DFT results

Crystal, Symmetry, System, Method, Closest H-Ti contact [Å], H offset from the nearest ideal Ti position [Å]
Ti5Si3, "P63/mcm, #193", "interstitial H (H_i), lowest-energy site, H coordinated by 6 Ti", DFT-r2SCAN, 2.27, 2.26